Simulation summary

According to r2SCAN with semicore states, an O atom (bonded to 4 Zn at 1.93 to 2.03 Å) in amorphous In-Zn oxide (In:Zn = 1:5) (defect-free, quenched sample 2) (remark: such values missed their lab check; a learned potential made the glass) has a ¹⁷O quadrupolar coupling constant C_Q of -2.13 MHz.

At the r2SCAN+rVV10 level, antipolar orthorhombic (Pbca) Hf0.5Zr0.5O2 with V on 6.25% of the cation sites and N on 3.12% of the anion sites (stress-free, one quasi-random Hf15Zr15V2O62N2 cell) (remark: not checked against measurements) shows a relative energy with respect to the ferroelectric Pca2_1 phase of -7.4 meV per formula unit.

According to r2SCAN+rVV10, an unsupported (110) nanosheet comprising 6 cationic layers of orthorhombic Pbcn-HfO2 (indices defined for lattice constants 4.9, 5.7, 5.2 Å, nothing adsorbed) (remark: this method missed its lab check) has a bulk-referenced out-of-plane strain between cation planes 1 and 2 (labeled from the surface, two-face average) of -0.5 %, a bulk-referenced out-of-plane strain between cation planes 2 and 3 (labeled from the surface, two-face average) of -0.3 % and a bulk-referenced out-of-plane strain between cation planes 3 and 4 (labeled from the surface, two-face average) of -0.2 %.

According to transition-state theory on ωB97M-V//r2SCAN+rVV10, the reaction NH2* + FC6H4NH2 → C6H5FN* + NH3 on a-Si3N4 surface bearing 4.3 NH2 groups and 4.3 NH groups per nm² (1.16 nm² supercell, gas pressure 10 Pa) (remark: r2SCAN+rVV10 missed its lab check on sticking probabilities; its edge-sharing tetrahedra may be unusually reactive; one patch of a glass that a learned potential made; the adsorbed and transition states count from slightly different forms of the surface; the slab has a lower form; with estimated vibrations) has an Arrhenius activation energy at 250 °C, relative to the adsorbed state of 1.87 eV and a log10 of the first-order rate constant for reaction of the adsorbed species, in s⁻¹, at 250 °C of -6.1.

At the r2SCAN+rVV10 level, the etch step *RuCl + *Cl → RuCl2(g) (the Ru is an adatom, and takes Cl from the terrace) on Ru(0001) with 1.0×10¹⁴ Cl/cm² on its terrace (1.01 nm^2 surface supercell) shows a ΔZPE‡ of -0.01 eV.

At the PBE0-D3(BJ)//ωB97X-D3(BJ) level, the gas-phase dissociation InMe2(CH2Ph) → InMe2 + CH2Ph (remark: not checked against measurements) shows a bond cleavage energy at 0 K of 2.13 eV.

According to CCSD(T)//ωB97X-D3(BJ), the gas-phase dissociative ionization e⁻ + BFI2 → BFI⁺ + I + 2 e⁻ (remark: not checked against measurements) has an Eth (thermochemical, 0 K) of 10.72 eV.

At the PBEsol on r2SCAN+rVV10 geometries level, an unsupported (010) nanosheet comprising 2 cationic layers of orthorhombic Pca21-ZrO2 (top and bottom surfaces each with 2 adsorbed H2O per 27 Å² cell, polar direction c) (remark: the same calculation in r2SCAN+rVV10 missed its lab check) shows a surface energy γ (mean of both faces, relative to the crystal and free H2O at 0 K) of -0.14 J m-2.

At the r2SCAN level, an In atom (bonded to 6 O; 3.91 Å from the defect) at an O vacancy (charge +2; the missing O was bonded to 1 In and 3 Zn; nearest metals Zn at 2.0 Å, In at 2.3 Å, Zn at 2.4 Å, Zn at 2.5 Å and In at 3.6 Å) in amorphous oxide with a metal composition of In:Ga:Zn = 5:1:6 (remark: such values missed their lab check, which had only other elements; a learned potential made the glass; the sign means little, as η is near 1) shows a quadrupole coupling constant C_Q of ¹¹⁵In of -176 MHz and a η (EFG) of 0.95.

At the RPBE//r2SCAN+rVV10 level, the reaction 1/2 O2(g) → O(surface) on 4H-SiC(0001), with one H on each top Si atom, after adsorbing 1.0 O per nm² (0.98 nm^2 surface supercell) (remark: r2SCAN+rVV10 missed its lab check on metals; on the hexagonally stacked one of this polytype's two terraces) shows a mean reaction energy between zero coverage and this coverage of -2.97 eV.

At the transition-state theory on r2SCAN+rVV10 level, the reaction Si-O + HBr → Si-Br + H-O of one molecule with one Si-O bond in P-doped amorphous SiO2 (PSG) with eight Si atoms for every P atom (simulation cell Si32P4O74) (for one 1.63 Å Si–O bond chosen for its low-energy transition state, attacked Si coordinated by 4 O, leaving O by 2 Si, Si–O–Si angle 126°) (remark: not checked against measurements; the glass is a bond-switching model; rough, as the saddle's unstable mode wasn't resolved; the attacked bond doesn't fully break; no tunnelling or back reaction) shows a log10(A/s⁻¹) at 900 °C (ZPE term included in A) of 12.0.

At the r2SCAN+rVV10 level, CF3 on a Si(100)-(2×1) slab whose dimers each hold one OH and one H, with all OH on the same side of the row (coverage 0.85 × 10¹⁴ cm⁻², molecular state) (remark: at best metastable, as a reacted form is lower in r2SCAN+rVV10; a bond of the surface opens; some Bader basins are ill defined) shows a Q_Bader(adsorbate), net of -0.81 e.